Computed values

rock-salt LaBi(100)/tetragonal SnO2(110) Schottky contact
functional: r2SCAN+rVV10 with HSE06 band edges
remark: this method failed a lab check: a barrier's change between two metals on one substrate
n-type Schottky barrier: -0.247 eV
p-type Schottky barrier: 3.10 eV

fcc Pd(100)/hexagonal BeO(10-10) Schottky contact, fit 4
functional: r2SCAN+rVV10 with HSE06 band edges
remark: this method failed a lab check: a barrier's change between two metals on one substrate
n-type Schottky barrier: 5.65 eV
p-type Schottky barrier: 3.94 eV

cubic TaC(100)/cubic BeSe(110) Schottky contact, fit 2
functional: r2SCAN+rVV10 with HSE06 band edges
remark: this method failed a lab check: a barrier's change between two metals on one substrate
n-type Schottky barrier: 1.40 eV
p-type Schottky barrier: 1.93 eV

trigonal TiSe2(0001)/rhombohedral Al2O3(0001) Schottky contact
functional: r2SCAN+rVV10 with HSE06 band edges
remark: this method failed a lab check: a barrier's change between two metals on one substrate
n-type Schottky barrier: 6.40 eV
p-type Schottky barrier: 1.80 eV

PdSi on InAlP2(001)
functional: r2SCAN with HSE06 band edges
remark: this method failed a lab check: a barrier's change between two contacts on one III–V crystal; this method failed a lab check: a barrier's change between two nitrides or other such compounds on Si or Ge
n-type Schottky barrier: 1.33 eV
p-type Schottky barrier: 0.900 eV

fcc Pt(111)/trigonal Te(10-10) Schottky contact
functional: r2SCAN+rVV10 with HSE06 band edges
remark: this method failed a lab check: a barrier's change between two metals on one substrate
n-type Schottky barrier: 0.341 eV
p-type Schottky barrier: 0.0704 eV

fcc Ag(111)/β-PbF2(111) Schottky contact, fit 3
functional: r2SCAN+rVV10 with HSE06 band edges
remark: this method failed a lab check: a barrier's change between two metals on one substrate
n-type Schottky barrier: 2.00 eV
p-type Schottky barrier: 3.42 eV

fcc Al(111)/zinc-blende AlSb(111)B Schottky contact, fit 3
functional: r2SCAN+rVV10 with HSE06 band edges
remark: this method failed a lab check: a barrier's change between two metals on one substrate
n-type Schottky barrier: 1.17 eV
p-type Schottky barrier: 0.386 eV

Mo(110)/MgGa2O4(001) interface
functional: r2SCAN+rVV10 with HSE06 band edges
n-type Schottky barrier: 1.21 eV

rhombohedral PdCoO2(01-12)/zinc-blende AlSb(110) Schottky contact
functional: r2SCAN+rVV10 with HSE06 band edges
remark: this method failed a lab check: a barrier's change between two metals on one substrate
n-type Schottky barrier: 0.867 eV
p-type Schottky barrier: 0.687 eV

rutile RuO2(101)/monoclinic CaGa4O7(100) Schottky contact
functional: r2SCAN+rVV10 with HSE06 band edges
remark: this method failed a lab check: a barrier's change between two metals on one substrate
n-type Schottky barrier: 1.22 eV
p-type Schottky barrier: 3.26 eV

hexagonal Ta2AlC(0001)/orthorhombic AlGaN2(010) [wurtzite (10-10)] Schottky contact, fit 4
functional: r2SCAN+rVV10 with HSE06 band edges
remark: this method failed a lab check: a barrier's change between two metals on one substrate
n-type Schottky barrier: 1.59 eV
p-type Schottky barrier: 2.80 eV

L12 VRh3(100)/orthorhombic AlGaN2(100) [wurtzite (11-20)] Schottky contact
functional: r2SCAN+rVV10 with HSE06 band edges
remark: this method failed a lab check: a barrier's change between two metals on one substrate
n-type Schottky barrier: 1.85 eV
p-type Schottky barrier: 2.54 eV

Pd2Si/Ge(110) interface
functional: r2SCAN with HSE06 band edges
n-type Schottky barrier: 0.629 eV
p-type Schottky barrier: 0.0233 eV